Formula & Case & Functional & Remark & Result \\
\hline
OH-terminated amorphous Al$_2$O$_3$ (7.2 OH nm⁻²) & reaction O-H* + Hf(NMe2)4 → O-Hf(NMe2)3* + HNMe2 (Hf(NMe2)4 = tetrakis(dimethylamido)hafnium) at a full inhibitor layer of bis(dimethylamino)dimethylsilane (bound by SiMe2(NMe2)2 + H* → SiC4H12N* + C2H7N; 1.8 per nm²), less one molecule per cell,, A = 1.11 nm² per cell & r2SCAN+rVV10 & not checked against measurements; one patch of a glass that a learned potential made; the slab has a lower form & transition-state energy relative to the separated reactants -1.55 eV \\
clean (110) facet of W & reaction Mo(NtBu)2(NMe2)2 → Mo(NtBu)2(NMe2)* + NMe2* (Mo(NtBu)2(NMe2)2 = bis(tert-butylimido)bis(dimethylamido)molybdenum) at a full inhibitor layer of bis(dimethylamino)dimethylsilane (bound by SiMe2(NMe2)2 → SiC4H12N* + C2H6N*; 1.3 per nm²), less one molecule per cell,, A = 1.48 nm² per cell & optB88-vdW//r2SCAN+rVV10 & not checked against measurements; an unconfirmed saddle; the inhibitors move aside, over an unknown barrier & transition-state energy relative to the separated reactants -2.99 eV; change in transition-state energy due to the inhibitor (inhibited − uninhibited, most favorable site on each) 1.81 eV \\
amorphous Si3N4 with 4.3 NH2 and 4.3 NH per nm² & reaction N-H* + HfCpCl3 → N-Hf(C5H5)Cl2* + HCl (HfCpCl3 = trichloro(cyclopentadienyl)hafnium) at a full inhibitor layer of acetic acid (bound by AcOH + NH2* → C2H3O2* + NH3; 4.3 per nm²), 1.16 nm² cell & optB88-vdW//r2SCAN+rVV10 & not checked against measurements; its edge-sharing tetrahedra may be unusually reactive; one patch of a glass that a learned potential made; the slab has a lower form & transition-state energy relative to the separated reactants 0.68 eV; activation energy from the adsorbed state 1.72 eV; change in transition-state energy due to the inhibitor (inhibited − uninhibited, most favorable site on each) 1.33 eV; reaction energy between isolated reactants and isolated products 0.34 eV \\
OH-terminated amorphous SiO$_2$ (4.1 OH nm⁻²) & reaction O-H* + Ru(EtCp)2 → O-Ru(EtCp)* + EtCpH (Ru(EtCp)2 = bis(ethylcyclopentadienyl)ruthenium) at a full inhibitor layer of 2,2,6,6-tetramethyl-3,5-heptanedione (enol) (bound by Hthd + OH* → C11H19O2* + H2O; 1.4 per nm²), less one molecule per cell,, A = 1.45 nm² per cell & ωB97M-V//r2SCAN+rVV10 & not checked against measurements; one patch of a glass that a learned potential made; the slab has a lower form & transition-state energy relative to the separated reactants 0.83 eV; activation energy from the adsorbed state 1.94 eV; reaction energy with the products still adsorbed, referenced to the separated reactants -0.11 eV; reaction energy between isolated reactants and isolated products 1.78 eV \\